Q: What does DFT-r2SCAN give for molybdenum diffusion via vacancies in RuSi (No. 221) (on the Ru sublattice, in a pair with one Ru vacancy) (remark: this method missed its lab check; may not be converged with the cell's size; an upper bound)?
A: The E_a for diffusion at constant c_v is 3.79 eV.

Q: What does PBEsol on r2SCAN geometries give for titanium diffusion via vacancies in Mo₃Si (No. 223) (on the Mo sublattice, in a pair with one Mo vacancy) (remark: the same calculation in r2SCAN missed its lab check)?
A: The E_a for diffusion at constant c_v is 3.22 eV.

Q: What does DFT-r2SCAN give for sodium diffusion via vacancies in AlOs (No. 221) (on the Al sublattice, in a pair with one Al vacancy) (remark: this method missed its lab check; a lower, disordered structure isn't counted)?
A: The E_a for diffusion at constant c_v is 2.93 eV.

Task: estimate the PBEsol on r2SCAN geometries result for nickel diffusion via vacancies in HfB₂ (No. 191) (on the Hf sublattice, in a pair with one Hf vacancy) (remark: the same calculation in r2SCAN missed its lab check; may not be converged with the cell's size; a lower path may be missing).
Answer: E_a for diffusion at constant c_v 4.72 eV